DFT results

r2SCAN+rVV10 run on Ba₇InSb₂O₂ [I4/mmm] finished: avg. Bader charge (Ba) = 1.25 e, avg. Bader charge (In) = -1.98 e, avg. Bader charge (Sb) = -1.91 e, avg. Bader charge (O) = -1.49 e
r²SCAN run on Pt₅InSi [P4/mmm] finished: avg. Bader charge (Pt) = -0.56 e, avg. Bader charge (In) = 1.16 e, avg. Bader charge (Si) = 1.65 e